DFT results

[r2SCAN ΔSCF on r2SCAN+rVV10 geometries] 1 ML H(fcc)/Ru(0001), C atom (bonded to 2 H and 2 C) of intact adsorbed (3-aminopropyl)triethoxysilane, coverage 0.63 per nm² (remark: not checked against measurements; at best metastable, as a reacted form is lower): initial-state part of the C 1s shift (relative to C bonded to 2 H and 2 C in gaseous APTES, after adding the adsorbate-free surface's work function) = 1.41 eV
[PBE0-D4//rev-vdW-DF2] solid Fe(C8H7F3NOS)2(OtBu) (C8H7F3NOS has SMILES Cc1nc(C=C([O-])C(F)(F)F)sc1C), molecular crystal, space group P-1, 2 formula units per primitive cell (remark: the same calculation in rev-vdW-DF2 missed its lab check on differences between like compounds): sublimation enthalpy at 298 K = 154.9 kJ/mol
[r2SCAN] w-AlN, (V_N–Zn_Al) defect complex, charge -2 (remark: leaves out electrons in basins with no nucleus): Bader charge of Al (one atom 2.1 Å from the defect's centre) = 1.77 e, Bader charge of Al (one atom 2.2 Å from the defect's centre) = 2.02 e, Bader charge of Al (one atom 2.3 Å from the defect's centre) = 1.93 e, Bader charge of N (mean over 3 atoms 2.6 Å from the defect's centre) = -2.27 e, Bader charge of Al (one atom 3.0 Å from the defect's centre) = 2.41 e, Bader charge of N (one atom 3.0 Å from the defect's centre) = -2.44 e
[r2SCAN ΔSCF on r2SCAN+rVV10 geometries] aminated monoclinic HfO2(001), with 3.8 bridging NH2 and 3.8 bridging OH per nm², surface Hf atom (bonded to 5 O and N, and to S of the adsorbate; 1.3 Å below the adsorbate-free surface's top heavy atom) beside intact adsorbed H2S, coverage 0.95 per nm² (remark: its lab check passed, but had no case like this; the surface is metastable, as it has a lower form; less sure for a transition metal in a compound): core-level Hf 4f7/2 binding-energy shift (relative to the substrate's own line) = -0.19 eV, initial-state part of the Hf 4f7/2 shift (relative to the substrate's own line) = -0.31 eV, final-state (screening) part of the Hf 4f7/2 shift (relative to the substrate's own line) = 0.12 eV